Simulation summary

| formula | case | theory | remark | result |
|---|---|---|---|---|
| clean Si(001)-2×1 | reaction Si3H8(g) → SiH(SiH3)2* + H* (dissociative adsorption) at neighbouring atoms of two dimers in one row (bare Ge and bare Ge), 2.36 nm² cell | HSE06-D3(BJ)//r2SCAN+rVV10 | r2SCAN+rVV10 missed its lab check on barriers; a state with two lone dangling bonds may have a lower, spin-polarized form | activation barrier (from the adsorbed state) 0.61 eV; transition-state energy (relative to the separated reactants) -0.36 eV; reverse barrier 1.76 eV; overall barrier (largest rise from any state to a later one) 0.61 eV |
| amorphous SiO$_2$ with a free OH density of 1.4 nm⁻² | etch step (*O)3Si(OH) + HCl(g) → (*O)3SiCl + H2O(g) (HCl replacing OH), at the Si that starts bonded to O at 1.62, O at 1.64, O at 1.64 and O at 1.66 Å, whose 1.62 Å bond breaks, 1.45 nm² cell | HSE06-D3(BJ)//r2SCAN+rVV10 with a ωB97M-V cluster correction | r2SCAN+rVV10 missed its lab check on barriers; one patch of a glass that a learned potential made; one site of one small amorphous model; other bonds change too; the surface is metastable, as it has a lower form | activation barrier (from the adsorbed state) 1.26 eV; transition-state energy (relative to the separated reactants) 0.87 eV; reverse barrier (from the adsorbed products) 1.09 eV |
| Mo(110) with 3.6×10¹⁴ cm⁻² Cl adsorbed on the terrace | etch step *MoO2Cl + *Cl → MoO2Cl2(g) (the Mo is an adatom, and takes Cl from the terrace), 1.12 nm² cell | RPBE//r2SCAN+rVV10 | not checked against measurements | activation barrier 0.58 eV; reverse barrier (from an intermediate) -0.03 eV; overall barrier (largest rise from any state to a later one, desorption included) 3.08 eV |
| silicon (100)-(2×1) with a single chlorine on each dimer atom | etch step (*Ge)SiCl3 + Cl(g) → *Ge• + SiCl4(g) (Cl• breaking the last Si-Ge back bond, from the Si side; once the site has reacted with 2 Cl2; Ge in place of two of the site's Si neighbours), 1.18 nm² cell | HSE06-D3(BJ)//r2SCAN+rVV10 with a ωB97M-V cluster correction | r2SCAN+rVV10 missed its lab check on barriers; includes the strain of a crowded layer; semilocal DFT tends to lower or remove radicals' barriers | activation barrier (from the adsorbed state) 0.62 eV |
| 4H-SiC(000$\bar{1}$) with bilayer-height steps and H termination away from the reaction site | reaction Cl* + H* → HCl(g) (recombinative desorption) at an atom of a step's edge and a top atom bonded to it (Si-Cl and C-H), 2.62 nm² cell | ωB97M-V//r2SCAN+rVV10 | r2SCAN+rVV10 missed its lab check on barriers; the saddle may be that of another motion | activation barrier 3.75 eV; reverse barrier (from the adsorbed products) 0.04 eV; overall barrier (largest rise from any state to a later one, desorption included) 4.06 eV |
| amorphous Al$_2$O$_3$ surface with an OH density of 7.2 nm⁻² | reaction O-H* + MoOCl4 → O-MoOCl3* + HCl at a full inhibitor layer of aniline (bound by aniline + OH* → C6H6N* + H2O; 4.5 per nm²), 1.11 nm² cell | rev-vdW-DF2//r2SCAN+rVV10 | not checked against measurements; from a constrained structure, not a true saddle; one patch of a glass that a learned potential made; the adsorbed precursor is ionized, so this holds only at about one per cell; the slab has a lower form | activation barrier (from the adsorbed state) 3.43 eV |
| hydroxylated wurtzite ZnO(0001) (5.6 bridging OH nm⁻²) | reaction O-H* + ZnEt2 → O-ZnEt* + C2H6 (first ligand exchange), 1.08 nm² cell | HSE06-D3(BJ)//r2SCAN+rVV10 | r2SCAN+rVV10 missed its lab check on barriers; a barrierless path may exist; a higher saddle may lie on the way; the polar slab has an unscreened field | activation barrier (from an intermediate) 1.21 eV; transition-state energy (relative to the separated reactants) -0.92 eV; reverse barrier (from the adsorbed products) 0.98 eV |
| amorphous HfO$_2$ at zero adsorbate coverage | ligand transfer O* + COF2 → O-COF* + F*, which hands F to a top Hf atom (originally bonded to 5 O), 1.19 nm² cell | r2SCAN+rVV10 | not checked against measurements; one patch of a glass that a learned potential made | activation barrier (from the adsorbed state) 0.03 eV; transition-state energy (relative to the separated reactants) -2.19 eV; reverse barrier 1.11 eV |